Computed values

SevenNet-l3i5 (machine-learned potential) predicts that Ge2 Ni4 Pt1 Si1 Ti4 (Pm) has a mixing energy relative to Ti$_{2}$Ni$_{2}$GeSi and Ti$_{2}$Ni$_{2}$GePt in the Pmn21 structure of 9.552 meV per atom.